With r2SCAN ΔSCF on r2SCAN+rVV10 geometries, we obtain for a surface Si atom (bonded to 3 Si, and to N of the adsorbate; 0.3 Å below the adsorbate-free surface's top heavy atom; one of 2 alike) beside intact adsorbed Al(NMe2)3 on bare Si(100), with buckled dimers (p(2×2)) (coverage 0.85 per nm²) (remark: its lab check passed, but had no case like this) a Si 2p3/2 binding energy (referenced to the vacuum level of the adsorbate-free surface, calibrated to one measured line) of 104.83 eV, a ΔEB(Si 2p3/2) relative to the substrate line of 0.59 eV, an initial-state contribution to the substrate-referenced silicon 2p3/2 binding-energy shift of 0.47 eV and a core-hole screening contribution to the Si 2p3/2 BE shift relative to the substrate signal of 0.12 eV.
Calculations on a surface Si atom (bonded to O and 2 C, and to Cl of the adsorbate; 1.3 Å below the adsorbate-free surface's top heavy atom) beside reacted Cl2 (split into CH3Cl (with CH3 from the slab, with no bond to the surface) and Cl (on Si)) on trimethylsilylated α-cristobalite SiO2(101) (2.4 OSiMe3/nm², 2.4 OH/nm²) (surface coverage 0.61 nm⁻²) with r2SCAN ΔSCF on r2SCAN+rVV10 geometries (remark: its lab check passed, but had no case like this; one of several forms of this termination; other products may be lower) yield a Si 2p3/2 binding energy (referenced to the vacuum level of the adsorbate-free surface, calibrated to one measured line) of 106.59 eV, a ΔEB(Si 2p3/2) relative to the substrate line of -1.26 eV, an initial-state contribution to the substrate-referenced silicon 2p3/2 binding-energy shift of -0.93 eV and a core-hole screening contribution to the Si 2p3/2 BE shift relative to the substrate signal of -0.33 eV.